Computed values

| crystal | symmetry | case | functional | remark | result |
|---|---|---|---|---|---|
| CH2C(O)CCHC(a) → CHC(O)CCHC(a) + H(a) on the Ir(100) facet | - | - | RPBE//rev-vdW-DF2 | not checked against measurements | reaction energy at infinite separation of the adsorbed species -0.49 eV |
| ruthenium monoaluminide | Pm-3m | indium diffusion by exchange with a vacancy, on the Al sublattice, in a pair with one Al vacancy | PBEsol on r2SCAN geometries | not checked against measurements; a structure wasn't relaxed in its final electronic state; the vacancy wasn't relaxed in its final electronic state; in the lowest pair an atom of Ru has filled the Al vacancy and left its own site empty | vacancy–solute binding energy, positive for attraction 0.45 eV |
| an O vacancy with added H near the interface of amorphous HfO2 on amorphous Al2O3 | - | 5.0 Å into the amorphous Al2O3 from interface 1 | HISS | one site in one model; the same calculation in HSE06 missed its lab check | thermodynamic charge-state transition energy (+1/-1) measured from the valence band top of amorphous HfO2 5.33 eV |
| transition state for diffusion of F into the Al-terminated θ-CuAl2(001) surface | - | between the most stable absorbed states of F at depths ≤ 2.15 Å and 2.15–5 Å, at 1.4 atoms/nm² | rev-vdW-DF2 | - | max. host atom displacement 0.64 Å; host-lattice distortion energy E_dist 0.99 eV |
| periclase (magnesia) | - | beryllium interstitial defect, in the lowest-energy configuration along its migration path | DFT-r2SCAN | not checked against measurements | relaxation volume for q = +2, EF at the VBM 11.5 Å3; relaxation volume at charge +2, Fermi level at the bottom of the conduction band 31.1 Å3 |
| β-gallia | C2/m | pair made of substitutional calcium on the gallium site and substitutional tin on the gallium site, charge +1, spin 1/2, on the Ga site with 6 O at a mean 2.00 Å and the Ga site with 6 O at a mean 2.00 Å, about C1 symmetry, nucleus: Ca with 6 O at 2.12 to 2.32 Å, part of the defect, 2.3 Å from the atom with the most spin | r2SCAN on HSE06 geometries | - | eQV_zz/h for ⁴³Ca -3.87 MHz; local spin population from Voronoi analysis -0.002 electrons |
| the gas-phase protolysis ReCl5 + H2O2 → Re(OOH)Cl4 + HCl | - | - | ωB97X-D3(BJ) | - | length of the newly formed Re–O bond in the first product 1.82 Å; Mayer bond order between the newly bonded Re and O atoms in the first product 1.36; net atomic charge of Re in the first product by Hirshfeld partitioning 0.52 e; new H–Cl bond length in the second product 1.28 Å; BO_Mayer(H–Cl) of the new bond in product 2 0.99 |
| LaF3(0001) | - | reaction La(SCH3)2* + F* → La vacancy + LaF(SCH3)2(g) at a top La atom (originally bonded to 9 F), 1.33 nm² cell | RPBE//r2SCAN+rVV10 | not checked against measurements | etch product desorption energy 3.01 eV |
| a-In-Ga-O (cation ratio In:Ga = 3:1) | - | In atom (bonded to 6 O; to 5 O without the defect; 3.68 Å from the defect) at interstitial H (charge -1; as H on metal; nearest metals In at 1.9 Å, In at 1.9 Å, In at 2.4 Å, In at 3.1 Å and In at 3.2 Å) | HSE06 on r2SCAN geometries | such values missed their lab check, which had only other elements; a learned potential made the glass; usually not the lowest form at this charge | C_Q(¹¹⁵In) 137 MHz |
| gaseous RuF2(OH) | - | name: difluoro(hydroxo)ruthenium | G0W0@ωB97X-D3(BJ)//ωB97X-D3(BJ) | not checked against measurements | binding energy of occupied level 1, counted from the highest, with levels of like energy grouped 10.4 eV; binding energy of occupied level 2, counted from the highest, with levels of like energy grouped 10.5 eV; binding energy of occupied level 3, counted from the highest, with levels of like energy grouped 11.4 eV; binding energy of occupied level 4, counted from the highest, with levels of like energy grouped 11.6 eV; binding energy of occupied level 5, counted from the highest, with levels of like energy grouped 11.7 eV; binding energy of occupied level 6, counted from the highest, with levels of like energy grouped 12.0 eV |
| normal As–As bond plus one extra O atom near the interface of Al2O3 with As-terminated In0.5Ga0.5As(001) | - | 1.2 Å into the In0.5Ga0.5As from its upper (001) interface with Al2O3, arsenic-terminated (interface 1) | DFT-HSE06 | one site in one model; the passivant doesn't stay bonded at the defect; this method missed its lab check | one third of the trace of the 75As hyperfine tensor A, atom with the most spin, charge state -1 162.2 MHz |
| non-crystalline In–Ga–Zn oxide with [In]:[Ga]:[Zn] = 2:3:1 | - | O atom (bonded to 2 In and 1 Zn; 3.65 Å from the defect) at interstitial H (charge -1; as H on metal; nearest metals In at 1.9 Å, In at 2.0 Å, Ga at 2.7 Å, In at 3.1 Å and Zn at 3.2 Å) | LAK on r2SCAN geometries | such values missed their lab check; a learned potential made the glass; usually not the lowest form at this charge; includes a lasting rearrangement of the glass | ¹⁷O quadrupolar coupling constant C_Q 2.95 MHz |
| bilayer of H-WSTe (S-W-Te from the bottom) in AbA BaB stacking | - | sites labeled bottom to top, uppercase for anions and lowercase for cations | HSE06 on r2SCAN+rVV10 geometries | not checked against measurements | vacuum-aligned VBM at Γ (upper-side vacuum) -3.210 eV; wavefunction weight on layer 1 from the bottom at the valence band edge Ev 98 %; wavefunction weight on layer 2 from the bottom at the valence band edge Ev 2 %; CB edge position (K point) vs. top vacuum level -2.908 eV; wavefunction weight on layer 1 from the bottom at the conduction band edge Ec 0.00 %; wavefunction weight on layer 2 from the bottom at the conduction band edge Ec 100 % |
| ZrSiO4 | I41/amd | N on O's site, net spin 0 μB at charge +1 and 1 μB at charge 0 | r2SCAN + one-dimensional multiphonon theory with HSE06 coupling | one charge is never the lowest (negative U); the same atoms are lower as another defect; the spin is unsure; a lower electronic state was found; the carrier changes its orbital on the way; one vibration describes it poorly; other routes probably dominate; such values missed their lab check badly, and real capture can be far faster | direct multiphonon-emission cross section for valence-band hole capture at room temperature, q = 0 1.3e-24 cm² |
| 4H-SiC | P63mc | As on Si's site next to F on C's site, 4H polytype, charge +1, spin 1/2, on the hexagonal site of Si and the quasi-cubic site of C, about C1 symmetry | DFT-HSE06 | - | summed spin population Σρ(As) 0.07 electrons; summed spin population Σρ(C) 0.24 electrons; summed spin population Σρ(F) 0.07 electrons; summed spin population Σρ(Si) 0.63 electrons |
| surface reaction Al(CH3)2ClF* + ZrF3* → Zr(CH3)F3* + Al(CH3)ClF* on Al-terminated D0_23-ZrAl3(110) | - | - | rev-vdW-DF2 | this method missed its lab check; the saddle is only one stage's, and another may be higher; the barrier may be too low, as DFT didn't follow the whole path; DFT didn't follow the whole path | activation barrier with respect to the separately adsorbed reactants 0.92 eV |
| α-aluminium oxide | R-3c | pair made of substitutional germanium on the aluminum site and substitutional zirconium on the aluminum site, charge -1, spin 1/2, about C3 symmetry, nucleus: Zr with 6 O at 2.01 to 2.18 Å, part of the defect, 2.68 Å from the atom with the most spin | DFT-HSE06 | the isotropic part is numerically unsure by about 3 MHz; the isotropic part lacks core polarization | smallest-magnitude principal value of the ⁹¹Zr hyperfine tensor -19.8 MHz; intermediate-magnitude principal value of the ⁹¹Zr hyperfine tensor -19.8 MHz; ⁹¹Zr hyperfine interaction tensor eigenvalue of greatest magnitude -43.1 MHz |
| an extra La atom in amorphous WO3 | - | charge +3, mean over cells | DFT-r2SCAN | not checked against measurements; a learned potential made the glass; may be too low, as a lower state was found; a lower path may be missing | activation barrier for moving 10 Å from the ground-state site 2.23 eV |
| the reaction CO2* → CO* + O* on Al/Cu-terminated η2-CuAl(001) (axes b < c < a) | - | - | optB88-vdW//rev-vdW-DF2 | not checked against measurements | reaction energy at infinite separation of the adsorbed species 0.16 eV |
| the gas-phase dissociation Co(CO)(NO)(NCMe)⁻ (rearranged) → Co(NO)(NCMe)⁻ + CO | - | NCMe: acetonitrile | ωB97M-V//ωB97X-D3(BJ) | not checked against measurements; the double hybrid and the other functionals disagree; the ion may have a lower form; spin-contaminated | reaction energy for dissociation at 0 K 1.16 eV |
| metathesis reaction HfH2I2 + AlH3 → HfH3I + AlH2I in the gas phase | - | - | PBE0-D3(BJ)//ωB97X-D3(BJ) | not checked against measurements | ΔrH(298 K) 50.5 kJ/mol |
| non-crystalline Na2Si2O5 | - | reaction Na-O + NH3 → Na-NH2 + H-O of one molecule with one Na-O bond, at a representative 2.33 Å Na–O bond, with the attacked Na coordinated by 5 O, and the leaving O by 1 Si and 3 Na at 94°, 101° and 113° to that bond | PBE0-D3(BJ) on r2SCAN+rVV10 geometries | barely checked against measurements; a learned potential made the glass; other bonds change too; probably about 0.2 eV too low, to judge by coupled cluster on molecules; the search is unsure in glasses with a metal; the attacked bond doesn't fully break | relative TS energy ΔETS (w.r.t. the gas-phase reactant and guest-free glass) 1.83 eV; energy barrier relative to the most stable pre-reaction complex at the bond 2.19 eV |
| reaction PtCl2(CO)2* → PtCl(CO)2* + Cl* on Si-terminated PtSi(011) (axes b < a < c) precovered with 17.7 Pt per nm² | - | 1.58 nm² surface supercell | RPBE//rev-vdW-DF2 | the surface itself rearranges | apparent activation energy relative to the gas-phase reactant -1.00 eV |
| lone F atom on monolayer h-BN (free-standing) with an SW (5-7-7-5) defect | - | landed from the upper face, relaxed defect lacking up-down symmetry | RPBE-D3(0) on r2SCAN+rVV10 geometries | the atom heals the defect | net magnetic moment 1 μ_B |